Computed values

formula	space group	case	functional	remark	result
Al2Co3Fe	P-3m1, No. 164	partner: Mg(0001)	DFT (r2SCAN)	-	work of adhesion Wad on Mg(0001) (r2SCAN) 2.10 J m-2; ratio of work of adhesion to work of cohesion for the interface with Mg(0001) (DFT-r2SCAN) 1.717; γ_int with Mg(0001) (r2SCAN) 0.90 J m-2
P63/mmc MoTe2(0001) on P21/c Ba2TiO4(010)	-	-	r2SCAN+rVV10	-	W_sep 0.287 J m-2; shortest interatomic distance across the interface 3.20 Å; interface dipole Δ 0.584 eV
Fm-3m NaH(100) on P42/mnm SnO2(110), fit 2	-	-	r2SCAN+rVV10	-	W_sep 1.41 J m-2; shortest interatomic distance across the interface 1.86 Å; interface dipole Δ -2.06 eV
Pd3S(001)/TiSi2(010) (Fddd) junction, fit 3	-	-	r2SCAN+rVV10	-	W_sep 3.47 J m-2; shortest interatomic distance across the interface 2.32 Å; contact potential difference 0.620 eV
CoSi on SiGe(110)	-	-	DFT (r2SCAN)	-	specific interfacial energy 1.68 J m-2
YB12(110)/HfSe3(001) junction	-	-	r2SCAN+rVV10	this method failed a lab check: work of separation	W_sep 1.18 J m-2
Hf5Sn3Zn	P6_3/mcm, No. 193	-	DFT (r2SCAN)	-	net magnetization 0.00 Bohr magnetons per atom
Sm2O2S(0001)/HfSiO4(100) junction	-	-	r2SCAN+rVV10	-	W_sep 1.51 J m-2; shortest interatomic distance across the interface 2.00 Å; interface dipole Δ -1.32 eV
PtSe2 on ZrSe2	-	-	r2SCAN+rVV10	-	interlayer binding energy per unit area 14.8 meV Å⁻²; interlayer separation 3.40 Å; interface dipole Δ -0.0687 eV
1T'-MoTe2(001)/Cu(110) junction, fit 4	-	-	r2SCAN+rVV10	-	W_sep 1.28 J m-2; shortest interatomic distance across the interface 2.43 Å; contact potential difference 0.260 eV
Pnnm PtGe2(101) on P213 CoSi(100)	-	-	r2SCAN+rVV10	-	W_sep 2.82 J m-2; shortest interatomic distance across the interface 2.38 Å; contact potential difference -0.196 eV
Pnma AlO2H(100) on Fd-3m Ge(100)	-	-	r2SCAN+rVV10 with HSE06 band edges	-	VBO (AlO2H relative to Ge) -4.12 eV; CBO (AlO2H relative to Ge) 3.06 eV
SrHfO3(001)/LaInO3(100) junction	-	-	r2SCAN+rVV10	-	W_sep 2.92 J m-2; shortest interatomic distance across the interface 2.08 Å; interface dipole Δ -0.0174 eV
Mo(110) on SnO2(110) (rutile structure)	-	-	r2SCAN+rVV10	-	interface spacing 1.51 Å
SrMg2As2(0001)/Cs2ZrCl6(111) junction	-	-	r2SCAN+rVV10	-	W_sep 0.338 J m-2; shortest interatomic distance across the interface 2.82 Å; interface dipole Δ 0.364 eV
Cu(100)/CaZnF4(001) interface	-	-	r2SCAN+rVV10 with HSE06 band edges	this method failed a lab check: a barrier's change between two metals on one substrate	Schottky barrier to the conduction band 1.44 eV; Schottky barrier to the valence band 6.38 eV
C14 Ni3SiTi2	-	-	DFT (r2SCAN)	-	average volume per atom 12.4 Å³/atom
C2/m Al2O3(100) on Pca21 CoAsS(100), fit 2	-	-	r2SCAN+rVV10 with HSE06 band edges	-	VBO (Al2O3 relative to CoAsS) -1.80 eV; CBO (Al2O3 relative to CoAsS) 3.05 eV
two-layer NbNiTe5	-	-	r2SCAN+rVV10	this method failed a lab check: work of separation	work of separation W_sep 0.359 J m-2
BaBiO3(20-1)/6H SiC(0001)A junction, fit 4	-	-	r2SCAN+rVV10	-	W_sep 4.26 J m-2; shortest interatomic distance across the interface 1.60 Å; interface dipole Δ -0.929 eV
Ag(111)/WS2(0001) junction, fit 2	-	-	r2SCAN+rVV10	-	shortest interatomic distance across the interface 2.75 Å; interface dipole Δ 0.260 eV
GaAs/In0.0625Al0.1875Ga0.75As0.8125Sb0.1875 heterojunction grown on GaAs(001)	-	-	HSE06+SOC	-	CBO (In0.0625Al0.1875Ga0.75As0.8125Sb0.1875 relative to GaAs) 0.118 eV; VBO (GaAs relative to In0.0625Al0.1875Ga0.75As0.8125Sb0.1875) -0.230 eV; calculated energy gap of GaAs 1.30 eV; calculated energy gap of In0.0625Al0.1875Ga0.75As0.8125Sb0.1875 1.19 eV
film of MgPdF6(0001) on MoSe2(0001)	-	-	r2SCAN+rVV10 with HSE06 band edges	-	VBO (MgPdF6 relative to MoSe2) -3.50 eV; CBO (MgPdF6 relative to MoSe2) -0.661 eV
InSb(110)/ZrSe2(0001) junction	-	-	r2SCAN+rVV10	-	W_sep 0.223 J m-2; shortest interatomic distance across the interface 3.27 Å; interface dipole Δ -0.512 eV